DFT results

r²SCAN run on Sr–a-Al₂O₃ interface (remark: a learned potential made the glass; this method failed a lab check: effective work function on HfO₂) finished: effective work function = 3.336 eV
r²SCAN run on crystalline V₃ZrN₄–a-Al₂O₃ interface (remark: a learned potential made the glass; this method failed its lab check) finished: effective work function = 3.510 eV
r²SCAN run on crystalline RuTi–a-HfSiO₄ interface, with 4.5 O/nm² at the interface (remark: a learned potential made the glass; this method failed its lab check) finished: effective work function = 4.497 eV
r²SCAN run on Re₃Ta–a-ZrO₂ interface (remark: a learned potential made the glass; this method failed a lab check: effective work function on HfO₂) finished: effective work function = 4.104 eV
r²SCAN run on Ti3Tl on amorphous Al2O3 (remark: a learned potential made the glass; this method failed a lab check: effective work function on HfO₂) finished: effective work function = 3.884 eV
r²SCAN run on crystalline Ti₃AlN₄–a-Al₂O₃ interface, with 2 O/nm² at the interface (remark: a learned potential made the glass; this method failed its lab check) finished: effective work function = 4.186 eV
r²SCAN run on largely disordered Nb₃La–a-ZrO₂ interface (remark: a learned potential made the glass; this method failed its lab check) finished: effective work function = 3.568 eV
r²SCAN run on Zr3Ag on amorphous SiO2 (remark: a learned potential made the glass) finished: effective work function = 3.778 eV, work function of the parted electrode = 3.630 eV
r²SCAN run on Al₃Ni–a-HfSiO₄ interface (remark: a learned potential made the glass; this method failed a lab check: effective work function on HfO₂) finished: effective work function = 4.033 eV
r²SCAN run on crystalline NbTaN₂–a-Al₂O₃ interface (remark: a learned potential made the glass; this method failed its lab check) finished: effective work function = 4.784 eV
r²SCAN run on crystalline Cu₃Ni–a-ZrO₂ interface (remark: a learned potential made the glass; this method failed its lab check) finished: effective work function = 4.480 eV
r²SCAN run on V3Ti on amorphous ZrO2 (remark: a learned potential made the glass; this method failed a lab check: effective work function on HfO₂) finished: effective work function = 3.858 eV
r²SCAN run on Hf₃Zn–a-HfO₂ interface (remark: a learned potential made the glass; this method failed a lab check: effective work function on HfO₂) finished: effective work function = 3.554 eV
r²SCAN run on Mo₃Ir–a-Al₂O₃ interface (remark: a learned potential made the glass; this method failed a lab check: effective work function on HfO₂) finished: effective work function = 4.216 eV
r²SCAN run on AlFe–a-ZrO₂ interface (remark: a learned potential made the glass; this method failed a lab check: effective work function on HfO₂) finished: effective work function = 3.718 eV
r²SCAN run on crystalline Ni₃Tc–a-HfO₂ interface (remark: a learned potential made the glass; this method failed its lab check) finished: effective work function = 4.498 eV
r²SCAN run on crystalline HfTa–a-Al₂O₃ interface, with 7 O/nm² at the interface (remark: a learned potential made the glass; this method failed its lab check) finished: effective work function = 3.912 eV
r²SCAN run on AgCa–a-Al₂O₃ interface (remark: a learned potential made the glass; this method failed a lab check: effective work function on HfO₂) finished: effective work function = 3.365 eV
r²SCAN run on crystalline Nb–a-ZrO₂ interface, with 7 O/nm² at the interface (remark: a learned potential made the glass; this method failed its lab check) finished: effective work function = 3.871 eV
r²SCAN run on Pt₃Ti–a-ZrO₂ interface (remark: a learned potential made the glass; this method failed a lab check: effective work function on HfO₂) finished: effective work function = 4.660 eV
r²SCAN run on BaCr–a-HfO₂ interface (remark: a learned potential made the glass; this method failed a lab check: effective work function on HfO₂) finished: effective work function = 3.293 eV
r²SCAN run on crystalline TiC–a-ZrO₂ interface (remark: a learned potential made the glass; this method failed its lab check) finished: effective work function = 4.911 eV
r²SCAN run on largely disordered MoSr–a-Al₂O₃ interface, with 4.5 O/nm² at the interface (remark: a learned potential made the glass; this method failed its lab check) finished: effective work function = 2.867 eV
r²SCAN run on Ti₃Ca–a-ZrO₂ interface (remark: a learned potential made the glass; this method failed a lab check: effective work function on HfO₂) finished: effective work function = 3.528 eV
r²SCAN run on crystalline Re–a-HfSiO₄ interface, with 4.5 O/nm² at the interface (remark: a learned potential made the glass; this method failed its lab check) finished: effective work function = 4.932 eV
r²SCAN run on crystalline IrMo on amorphous Al2O3 with 2 O/nm² between them (remark: a learned potential made the glass; this method failed its lab check) finished: effective work function = 5.107 eV
r²SCAN run on crystalline Ta3WN4 on amorphous Al2O3 (remark: a learned potential made the glass; this method failed its lab check) finished: effective work function = 4.620 eV
r²SCAN run on largely disordered Zn3La on amorphous ZrO2 (remark: a learned potential made the glass; this method failed its lab check) finished: effective work function = 3.661 eV
r²SCAN run on crystalline NbVN2 on amorphous ZrO2 with 7 O/nm² between them (remark: a learned potential made the glass; this method failed its lab check) finished: effective work function = 5.257 eV
r²SCAN run on Nb₃Ta–a-SiO₂ interface (remark: a learned potential made the glass) finished: effective work function = 3.895 eV, work function of the parted electrode = 3.839 eV
r²SCAN run on Nb–a-ZrO₂ interface (remark: a learned potential made the glass; this method failed a lab check: effective work function on HfO₂) finished: effective work function = 3.892 eV
r²SCAN run on crystalline Mo3TiN4 on amorphous ZrO2 with 2 O/nm² between them (remark: a learned potential made the glass; this method failed its lab check) finished: effective work function = 4.315 eV